Computed values

K2BaZn3F12 in R-3m / HSE06 hybrid DFT / highest Zn on-site moment magnitude within atom-centered spheres 0.21 Bohr magnetons / highest F on-site moment magnitude within atom-centered spheres 0.16 Bohr magnetons
RbTl2UI6 in R3 / HSE06 hybrid DFT / highest U on-site moment magnitude within atom-centered spheres 2.86 Bohr magnetons
SrMn3(PO4)3 in Imma / HSE06 hybrid DFT / highest Mn on-site moment magnitude within atom-centered spheres 4.25 Bohr magnetons
NiVO4 in C2/m / HSE06 hybrid DFT / highest Ni on-site moment magnitude within atom-centered spheres 0.92 Bohr magnetons